Simulation summary

At the DFT (PBE) level, AuNb₃ (No. 223) shows a density of states within about 0.2 eV of the Fermi energy of 1.459 states/eV per atom. At the vdW-DF level, Ni₂Ti₂NbSi₃ (No. 6) shows a density of states within about 0.2 eV of the Fermi energy of 0.904 states/eV per atom. At the SCAN level, HAuO2 (Pmn21) (at 10 GPa) shows a density of states within about 0.2 eV of the Fermi energy of 0.349 states/eV per atom. According to MS2, TaWZrC₃ (No. 156) has a density of states within about 0.2 eV of the Fermi energy of 0.334 states/eV per atom. At the PW91 level, Ru₂TaTi (No. 225) (remark: doubtful) shows a density of states within about 0.2 eV of the Fermi energy of 0.833 states/eV per atom. According to WC, B32 InLi has a density of states within about 0.2 eV of the Fermi energy of 0.201 states/eV per atom and a mean carrier speed at the Fermi energy of 6.451 10⁵ m/s. According to DFT (PBEsol), HfRhGe (P-62m) (-1.5% biaxial strain in the (10-10) plane) has a density of states within about 0.2 eV of the Fermi energy of 0.690 states/eV per atom, an E(ε) − E(0) of 6.980 meV/atom and an average of the two in-plane principal stresses (tension taken as positive) of -4.714 GPa. According to revPBE, Ti₂TaZrSi₄ (No. 65) has a density of states within about 0.2 eV of the Fermi energy of 0.573 states/eV per atom. According to LDA (VWN), PbAgAu₄La₂ (No. 166) has a density of states within about 0.2 eV of the Fermi energy of 0.401 states/eV per atom. At the DFT (LDA) level, 1T-chromium diselenide (-0.75% (0001) biaxial strain) shows a density of states within about 0.2 eV of the Fermi energy of 0.645 states/eV per atom, a mean carrier speed at the Fermi energy of 3.193 10⁵ m/s, a spin polarisation of the electronic states near the Fermi level of 76.58 %, a maximum site-projected spin moment of 2.258 μ_B, an E(ε) − E(0) of 0.962 meV/atom and an average of the two in-plane principal stresses (tension taken as positive) of -1.002 GPa. According to DFT (PBEsol), Cu₂PF (No. 166) (P = 2 GPa) has a density of states within about 0.2 eV of the Fermi energy of 0.311 states/eV per atom and a mean carrier speed at the Fermi energy of 6.055 10⁵ m/s. At the DFT (LDA) level, Ti₂YLaO₆ (No. 164) (remark: doubtful) shows a density of states within about 0.2 eV of the Fermi energy of 0.438 states/eV per atom. At the DFT (PBE) level, LaIr2Si2 (P4/nmm) (remark: doubtful) shows a density of states within about 0.2 eV of the Fermi energy of 0.603 states/eV per atom. According to DFT (PBE), Au₂HfLi (No. 225) (P = 2 GPa) has a density of states within about 0.2 eV of the Fermi energy of 0.546 states/eV per atom and a mean carrier speed at the Fermi energy of 6.453 10⁵ m/s. According to DFT (LDA), Co₃PtGe₂Si₂ (No. 6) has a density of states within about 0.2 eV of the Fermi energy of 0.408 states/eV per atom. According to DFT (LDA), ErLiSe₂ (No. 166) (remark: doubtful) has a density of states within about 0.2 eV of the Fermi energy of 3.945 states/eV per atom and a spin polarisation of the electronic states near the Fermi level of -96.14 %. At the DFT (PBE) level, HfWN2 (P-6m2) (-2.4% biaxial strain in the (0001) plane) shows a density of states within about 0.2 eV of the Fermi energy of 0.194 states/eV per atom, a mean carrier speed at the Fermi energy of 3.143 10⁵ m/s, an E(ε) − E(0) of 24.56 meV/atom and an average of the two in-plane principal stresses (tension taken as positive) of -16.03 GPa. At the DFT (PBEsol) level, TiNbO4 (Cmmm) shows a density of states within about 0.2 eV of the Fermi energy of 0.567 states/eV per atom. According to DFT (r2SCAN), Ga₄Sb₃N (No. 215) (remark: doubtful) has a density of states within about 0.2 eV of the Fermi energy of 0.368 states/eV per atom. At the SCAN level, RuNi2AgAl4 (R-3m) (+3.6% biaxial strain in the (0001) plane) shows a density of states within about 0.2 eV of the Fermi energy of 0.309 states/eV per atom. According to DFT (PBE), V₃Zr₂N₅ (No. 166) (remark: doubtful) has a density of states within about 0.2 eV of the Fermi energy of 0.721 states/eV per atom. According to AM05, Pd₃Pt₃Sb₂ (No. 119) (remark: doubtful) has a density of states within about 0.2 eV of the Fermi energy of 0.174 states/eV per atom. At the DFT (PBE) level, Cr3Si (Pm-3n) shows a density of states within about 0.2 eV of the Fermi energy of 0.715 states/eV per atom. According to DFT (PBE), a 2D form of MoSnS₄ has a density of states within about 0.2 eV of the Fermi energy of 0.402 states/eV per atom.